DFT results

Q: What does r²SCAN+rVV10 give for the reaction Hf(NMe2)4 → C8H23HfN4* + H* (by C-H scission; Hf(NMe2)4 = tetrakis(dimethylamido)hafnium) at a full inhibitor layer of methanesulfonic acid (bound by MeSO3H → CH3SO3* + ½ H2; 5.7 per nm²) on clean Ru(0001) (A = 1.57 nm² per cell) (remark: an inhibitor lifts off the surface, over an unknown barrier; includes a rearrangement of the surface; the inhibitors move aside, over an unknown barrier)?
A: The Bader charge of the reacting Ru atom at the transition state is 0.04 e, the Bader charge of the reacting C atom at the transition state is 0.60 e and the Bader charge of the reacting H atom at the transition state is -0.12 e.